Calculated properties

Formula	Symmetry	System	Functional	Remark	Result
orthorhombic MgY3Ir2RhZn2	Amm2, No. 38	neutral vacant magnesium site, 36-atom cell, from the pure elements	DFT (r2SCAN)	-	defect formation energy 1.61 eV
monoclinic PbSnSSe	P2_1/m, No. 11	neutral native lead interstitial, 32-atom cell, from the pure elements	DFT-LDA	doubtful: it includes the strain energy of another functional's geometry	defect formation energy 1.32 eV
tetragonal LaCuAuGe2	I-4m2, No. 119	neutral native lanthanum interstitial, 25-atom cell, from the pure elements	hybrid DFT (HSE06)	doubtful: it includes the strain energy of another functional's geometry	defect formation energy 4.01 eV
monoclinic Pd3Ag2Al	C2/m, No. 12	neutral vacant silver site (site 3 of 3), 36-atom cell, from the pure elements	DFT-LDA	doubtful: it includes the strain energy of another functional's geometry	defect formation energy 1.91 eV
tetragonal MgYSn2	P4/mmm, No. 123	neutral magnesium-on-tin antisite, 32-atom cell	MS-B86bl	-	density of states within about 0.4 eV of the Fermi level 0.474 states/eV per atom
orthorhombic ordered Hf0.5Zr0.375Ti0.125 (110)	Pmn2_1, No. 31	10.6 Å film	SevenNet-l3i5 (machine-learned potential)	-	surface energy 1.26 J/m²
tetragonal Au8Ge (110)	I4/mmm, No. 139	18.5 Å film	hybrid DFT (HSE06)	-	calculated band gap 0.00 eV
rhombohedral InSbTe2	R-3m, No. 166	-	DFT-LDA	-	elastic constant C33 55.40 GPa; elastic constant C44 45.47 GPa; Poisson's ratio (Hill average) 0.262
tetragonal K2MgH4 (001)	I4/mmm, No. 139	13.4 Å film	SevenNet-0 (machine-learned potential)	-	surface energy 0.11 J/m²
tetragonal FePt2Ni	P4/mmm, No. 123	tin substituting for nickel, 1 in 8	DFT (r2SCAN)	-	lattice constant a 3.891 Å; lattice constant c 3.658 Å; mean distance from the doped site to its 12 nearest neighbours 2.778 Å; change in volume per atom 2.265 %
trigonal ordered ZrSnS0.5Se3.5	P3m1, No. 156	-	rev-vdW-DF2	-	shear modulus (Hill average) 21.11 GPa; Young's modulus (Hill average) 52.24 GPa; elastic constant C11 107.0 GPa; elastic constant C12 25.80 GPa
cubic Sr2TiRuO6	Fm-3m, No. 225	-	DFT (r2SCAN)	doubtful: two programs disagree under PBEsol	density of states within about 0.4 eV of the Fermi level 0.205 states/eV per atom
hexagonal Mg4IrNiIn2	P-6m2, No. 187	manganese substituting for magnesium (next to 3 In, 3 Ir, 4 Mg and 1 Ni), 1 in 16	hybrid DFT (HSE06)	doubtful: it includes the strain energy of another functional's geometry	substitution energy 0.16 eV
monoclinic Ba2LaYSe4	P2/m, No. 10	neutral yttrium-on-barium antisite (site 2 of 2), 32-atom cell, from the pure elements	PET-MAD-S 1.6 (machine-learned potential)	-	defect formation energy 1.00 eV
D019 WIr3	-	scandium substituting for iridium, 1 in 18	hybrid DFT (HSE06)	-	density of states within about 0.4 eV of the Fermi level 0.452 states/eV per atom
ScPd2Ni	P4/mmm	neutral Ni vacancy, 32-atom cell	DFT (PBEsol)	-	mean outward shift of the defect site's first shell of neighbours -0.005 Å; largest shift of a host atom 0.041 Å